{"formula": "Fe13Ga3", "sg": "Amm2", "xc": "r2SCAN", "E_form [eV/atom]": -0.08}
{"formula": "bismuth selenide bromide", "sg": "Pnma", "xc": "r²SCAN+D4", "E_form [eV/atom]": -0.63}
{"formula": "KSi3As3", "sg": "Cmc21", "xc": "r²SCAN+rVV10", "E_form [eV/atom]": -0.30}
{"formula": "germanium(II) selenide", "sg": "P63mc", "experimental value": "GeSe (Pnma): formation enthalpy -50.3 kJ/mol (298.15 K)", "xc": "HSEsol", "E_form [eV/atom]": -0.14}
{"formula": "GeSi", "sg": "P-3m1", "xc": "r2SCAN", "E_form [eV/atom]": 0.01}
{"formula": "MoZn2Ga", "sg": "P4/mmm", "xc": "r2SCAN", "E_form [eV/atom]": -0.05}
{"formula": "ScTe2", "sg": "P-3m1", "xc": "r2SCAN", "E_form [eV/atom]": -1.04}
{"formula": "K2(NO3)(N3)", "sg": "Pmn21", "xc": "r²SCAN+rVV10", "E_form [eV/atom]": -0.73}